Q: What does r2SCAN+rVV10 give for GaN:B (4.17 cat%), layered hexagonal structure with the layers fixed flat (clamped to the wurtzite phase's (0001) plane at +3% biaxial strain, one quasi-random Ga46B2N48 cell)?
A: The ECN of Ga is 3.4, the average bond length of Ga is 1.913 Å, the ECN of B is 3.0, the average bond length of B is 1.518 Å, the ECN of N is 3.1 and the average bond length of N is 1.863 Å.

Q: What does r2SCAN+rVV10 give for monoclinic (P21/c) Hf0.5Zr0.5O2 with Ga on 6.25% of the cation sites and compensating vacancies on 1.56% of the O sites (clamped to the polar phase's (001) plane at +3% biaxial strain, in its own lowest orientation, one quasi-random Hf15Zr15Ga2O63 cell)?
A: The ECN of Ga is 4.9, the average bond length of Ga is 1.975 Å, the ECN of Hf is 6.5, the average bond length of Hf is 2.127 Å, the ECN of Zr is 6.4 and the average bond length of Zr is 2.135 Å.